Calculated properties

compound & symmetry & method & volume [Å³/atom] \\
\hline
Al3PAsSb & P3m1 & HSE & 24.1 \\